Simulation summary

We ran HSE06 ΔSCF on r2SCAN geometries on a pair made of a Sr dopant on a Hf site and a La dopant on a Zr site in HfZrO4 [Pc, no. 7] (polar orthorhombic phase, Hf and Zr in alternate (001) planes, charge -1, atom: O with 1 O at 1.49 Å, 1 Hf at 2.10 Å, 1 Sr at 2.40 Å, 1 La at 2.53 Å and 1 Zr at 2.56 Å, 2.4 Å from the defect) (remark: such values missed their lab check) and found that its O 1s XPS chemical shift vs. the equivalent site in the defect-free crystal is 2.78 eV and its O 1s core-level binding energy shift relative to the average over O sites in the perfect crystal is 2.54 eV.
We ran HSE06 ΔSCF on an O atom (bonded to 1 H at 0.97 Å and 2 Si at 1.74 to 1.75 Å; bonded to the added H; 3.3 Å into the amorphous SiO2 from the interface) at interstitial H (charge +1; 3.1 Å into the amorphous SiO2 from the interface) in a stack of nitrided SiO2/4H-SiC(11-20) (remark: atoms' shifts narrowly missed their lab check; one small model of the interface) and found that its O 1s chemical shift from the average binding energy in the bulk-like region of the amorphous SiO2 in the absence of the defect is 4.10 eV.
We ran LAK ΔSCF on r2SCAN geometries on an O atom (neighbours Zn at 1.87 Å (which has 3 O), Zn at 2.01 Å (4 O), Zn at 2.03 Å (3 O), Zn at 2.03 Å (5 O); 2.61 Å from the defect) at an O vacancy holding one H (charge +1; as H on metal; the missing O was bonded to 4 Zn; nearest metals Zn at 1.7 Å, Zn at 1.9 Å, Zn at 2.1 Å, Zn at 2.4 Å and Zn at 3.4 Å) in amorphous Ga-Zn-O with Ga:Zn = 1:2 (remark: not checked against measurements; a learned potential made the glass; without the cell's charged background, about 0.2 eV higher per unit of positive charge) and found that its O 1s chemical shift in binding energy, referenced to the average of all O sites in the defect-free film is 0.40 eV.
We ran LAK ΔSCF on r2SCAN geometries on an O atom (neighbours Zn at 1.98 Å (which has 4 O), Zn at 1.99 Å (4 O), Zn at 2.01 Å (4 O), In at 2.18 Å (3 O); 1.54 Å from the defect) at an O vacancy (charge 0; the missing O was bonded to 1 In, 1 Ga and 2 Zn; nearest metals In at 1.6 Å, Ga at 1.9 Å, Zn at 2.1 Å, Zn at 2.1 Å and Zn at 3.5 Å) in a-InGaZnO (In:Ga:Zn = 1:3:6) (remark: not checked against measurements; a learned potential made the glass) and found that its O 1s chemical shift in binding energy, referenced to the average of all O sites in the defect-free film is -0.05 eV.
We ran r2SCAN ΔSCF on HSE06 geometries on an O atom (bonded to 1 Si at 1.67 Å and 2 Hf at 2.03 to 2.25 Å; 2.9 Å from the defect's centre; 0.2 Å into the amorphous SiO2 from the interface) at an O vacancy with added F (charge +1; 1.2 Å into the amorphous HfO2 from the interface) in a stack of a-HfO2 on a-SiO2 (remark: atoms' shifts narrowly missed their lab check; one small model of the interface; includes a wider rearrangement of the stack) and found that its O 1s core-level shift relative to the same atom in the defect-free structure is 0.43 eV.
When an O atom (bonded to C, and to Hf of the surface) of intact adsorbed CO2 on amorphous HfO2 bearing 6.7 fluorine atoms per square nanometer (at a coverage of 0.84/nm²) is calculated with PBEsol ΔSCF on r2SCAN+rVV10 geometries (remark: not checked against measurements; one small patch, and a learned potential made the glass; the surface is metastable, as it has a lower form; a bond of the surface opens), the O 1s BE shift (reference: O attached to C in CO2 vapor) is -0.20 eV.
We ran PBEsol ΔSCF on HSE06 geometries on an O atom (bonded to 3 Al at 1.73 to 2.15 Å; 4.5 Å from the defect's centre; 3.4 Å into the amorphous Al2O3 from the interface) at an O vacancy (charge 0; 2.6 Å into the amorphous Al2O3 from the interface) in a stack of amorphous Al2O3 on (-201) β-Ga2O3 (remark: atoms' shifts narrowly missed their lab check; one small model of the interface; the glass has partly ordered) and found that its O 1s core-level shift relative to the same atom in the defect-free structure is -0.04 eV, its initial-state term of ΔEB(O 1s) relative to the same atom in the defect-free model is -0.04 eV and its screening part of the defect-induced O 1s core-level shift (same atom, with vs. without the defect) is 0.00 eV.
When an O atom (bonded to 2 Si at 1.64 Å with an angle of 123°; 2.7 Å from the defect's centre; 3.6 Å into the amorphous SiO2 from the interface) at a Si dangling bond (backed by three O) with added OH (charge 0; 4.5 Å into the amorphous SiO2 from the interface) in a stack of SiO2-capped Si0.75Ge0.25(110) pseudomorphically strained to silicon is calculated with PBEsol ΔSCF on HSE06 geometries (remark: atoms' shifts narrowly missed their lab check; one small model of the interface), the O 1s chemical shift from the average binding energy in the bulk-like region of the amorphous SiO2 in the absence of the defect is 0.14 eV, the O 1s binding energy shift due to initial-state effects, relative to the line averaged over the interior of the amorphous SiO2 before the defect is introduced is 0.37 eV and the final-state shift ΔEFS(O 1s) vs. the mean line inside a-SiO2 without the defect is -0.23 eV.